Compound	Symmetry	Case	Theory	Remark	Result
ordered NbAs0.375P0.625	#35	P_As⁰ defect (site 1 of 2), 32-atom supercell, elemental reference states	PBEsol	-	defect formation enthalpy ΔHf -0.8 eV
N5TaY4	#79	As_N defect (6-fold site), 1 out of 20	PBEsol	-	density of states within about 0.4 eV of the Fermi energy 0.231 states/eV per atom
Cu4GaY	#65	Ga_Cu⁰ defect (8-fold site), 36-atom supercell, elemental reference states	HSE06	doubtful: it includes the strain energy of another functional's geometry	defect formation enthalpy ΔHf -0.5 eV
C3Ge3Si4Sn2	#1	-	HSE06	-	density of states within about 0.4 eV of the Fermi energy 0.156 states/eV per atom
AgCdInSe3	#8	(0 1 0) surface plane, 6.4 Å thick	PBEsol	-	conduction band minimum below the vacuum level 4.3 eV
Cs4SSe	R-3m	I substituting for S, 1 in 4	HSE06	doubtful	calculated maximum gap around the Fermi energy 2.080 eV; total spin moment ms of the cell 1 μ_B
NiCu2	P-3m1	(0001) surface, 18.4 Å film	r2SCAN	-	mean distance to the closest neighbouring atom 2.481 Å; extent of the slab's atomic coordinates along the surface normal 16.29 Å; minimum interatomic distance 2.472 Å
Li2Rb2Te4Zr	#5	V_Te⁰ defect, 36-atom supercell	HSE06	-	mean outward NN displacement Δr around the defect -0.011 Å; maximum host-atom displacement Δr_max 0.360 Å